Computed values

Calculations on polar orthorhombic (Pca21) HfO2 with Bi on 6.25% of the cation sites and compensating vacancies on 1.56% of the O sites (stress-free, one quasi-random Hf30Bi2O63 cell) with r²SCAN+rVV10 yield a mean Born effective charge of Bi of 4.59 e, a mean Born effective charge of Hf of 5.21 e and a mean Born effective charge of O of -2.63 e.